LiLa2FeO6 [I-42m] was studied in r2SCAN+U, where its E_form equals -2.51 eV per atom.

Within r2SCAN+rVV10, NbMoTe3I [C2/m] is found to have a G-modulus of 17 GPa and a Young's modulus E of 44 GPa.

Within r2SCAN+rVV10, a (10-1)-oriented surface of K2BiInS4 [P2/c] is found to have a surface formation energy of 0.36 J/m².

Co8OsO4(SO4)7 [Pm] was studied in r2SCAN+U, where its G-modulus equals 34 GPa and its Young's modulus E equals 88 GPa.

Within r2SCAN+rVV10, ordered Sn0.125Ge0.5Si0.375 [I-42m] is found to have a G-modulus of 55 GPa and a Young's modulus E of 134 GPa.

CaCu9In2 [P4/mbm] was studied in r²SCAN, where its average volume per atom equals 14.6 Å³ per atom.

Within r²SCAN, Ba4Nb12O19 [I4/mmm] is found to have a surface energy of the most stable facet and termination of 0.61 J/m² and a WF of the most easily formed facet in its most stable termination of 1.10 eV.

Within r²SCAN, Sc5Ni2Sb [I4/mcm] is found to have a density of 4.86 g/cm^3, an energy relative to competing phases of 15 meV per atom, a cohesive energy of the solid of 4.57 eV per atom and a DOS(EF) of 0.81 per eV per atom.